Computed values

We ran r2SCAN on r2SCAN+rVV10 geometries on a surface O atom (bonded to 3 Hf, and to Hf of the adsorbate; 0.2 Å below the adsorbate-free surface's top heavy atom) beside the adsorbed product of the step HfCl4 → HfCl3* + Cl* on bare (1̄11) surface of monoclinic HfO₂ (adsorbed at an areal density of 0.76/nm²) (remark: the product may have lower forms) and found that its initial-state Bader charge of O (no core hole) is -1.34 e and its Bader charge on O in the core-hole state, including the charge of the hole is -0.82 e.